DFT results

r2SCAN, harmonic predicts that AuNiZr (I4mm, No. 107) has a lowest optical phonon at Γ (negative if imaginary) by r2SCAN of 124 cm⁻¹, a highest phonon at Γ without the LO shift by r2SCAN of 208 cm⁻¹, a lowest phonon among the waves that double the cell (negative if imaginary) by r2SCAN of 44 cm⁻¹, a most imaginary phonon (negative, or 0 if there is none) by r2SCAN of 0 cm⁻¹, a top of the phonon spectrum by r2SCAN of 235 cm⁻¹ and a mean phonon frequency by r2SCAN of 133 cm⁻¹. r2SCAN, harmonic gives La3Au3Sb4 (I-43d) a lowest optical phonon at Γ (negative if imaginary) by r2SCAN of 49 cm⁻¹, a highest phonon at Γ without the LO shift by r2SCAN of 148 cm⁻¹, a lowest phonon among the waves that double the cell (negative if imaginary) by r2SCAN of 39 cm⁻¹, a most imaginary phonon (negative, or 0 if there is none) by r2SCAN of 0 cm⁻¹, a top of the phonon spectrum by r2SCAN of 151 cm⁻¹ and a mean phonon frequency by r2SCAN of 98 cm⁻¹. r2SCAN, harmonic gives B20 RuSi a lowest optical phonon at Γ (negative if imaginary) by r2SCAN of 166 cm⁻¹, a highest phonon at Γ without the LO shift by r2SCAN of 446 cm⁻¹, a lowest phonon among the waves that double the cell (negative if imaginary) by r2SCAN of 119 cm⁻¹, a most imaginary phonon (negative, or 0 if there is none) by r2SCAN of 0 cm⁻¹, a top of the phonon spectrum by r2SCAN of 480 cm⁻¹ and a mean phonon frequency by r2SCAN of 271 cm⁻¹. r2SCAN, harmonic gives IrLaO₄ (P2₁/c, No. 14) a lowest optical phonon at Γ (negative if imaginary) by r2SCAN of 51 cm⁻¹, a highest phonon at Γ without the LO shift by r2SCAN of 689 cm⁻¹, a lowest phonon among the waves that double the cell (negative if imaginary) by r2SCAN of -23 cm⁻¹, a most imaginary phonon (negative, or 0 if there is none) by r2SCAN of -23 cm⁻¹ and a top of the phonon spectrum by r2SCAN of 692 cm⁻¹. r2SCAN, harmonic predicts that WTa₈Zr₇C₁₆ (P1̄, No. 2) has a lowest optical phonon at Γ (negative if imaginary) by r2SCAN of -27 cm⁻¹, a highest phonon at Γ without the LO shift by r2SCAN of 694 cm⁻¹, a lowest phonon among the waves that double the cell (negative if imaginary) by r2SCAN of -33 cm⁻¹, a most imaginary phonon (negative, or 0 if there is none) by r2SCAN of -33 cm⁻¹ and a top of the phonon spectrum by r2SCAN of 694 cm⁻¹. r2SCAN, harmonic predicts that Hf₄SrN₆ (Cmcm, No. 63) has a lowest optical phonon at Γ (negative if imaginary) by r2SCAN of 43 cm⁻¹, a highest phonon at Γ without the LO shift by r2SCAN of 861 cm⁻¹, a lowest phonon among the waves that double the cell (negative if imaginary) by r2SCAN of 28 cm⁻¹, a most imaginary phonon (negative, or 0 if there is none) by r2SCAN of 0 cm⁻¹, a top of the phonon spectrum by r2SCAN of 861 cm⁻¹ and a mean phonon frequency by r2SCAN of 344 cm⁻¹. r2SCAN, harmonic predicts that In5As3Se3 (P31m) has a lowest optical phonon at Γ (negative if imaginary) by r2SCAN of 41 cm⁻¹, a highest phonon at Γ without the LO shift by r2SCAN of 230 cm⁻¹, a lowest phonon among the waves that double the cell (negative if imaginary) by r2SCAN of 32 cm⁻¹, a most imaginary phonon (negative, or 0 if there is none) by r2SCAN of 0 cm⁻¹, a top of the phonon spectrum by r2SCAN of 238 cm⁻¹ and a mean phonon frequency by r2SCAN of 136 cm⁻¹. r2SCAN, harmonic predicts that BaPbSi2O6 (Cmcm) has a lowest optical phonon at Γ (negative if imaginary) by r2SCAN of 51 cm⁻¹, a highest phonon at Γ without the LO shift by r2SCAN of 1116 cm⁻¹, a lowest phonon among the waves that double the cell (negative if imaginary) by r2SCAN of 17 cm⁻¹, a most imaginary phonon (negative, or 0 if there is none) by r2SCAN of 0 cm⁻¹, a top of the phonon spectrum by r2SCAN of 1160 cm⁻¹ and a mean phonon frequency by r2SCAN of 418 cm⁻¹.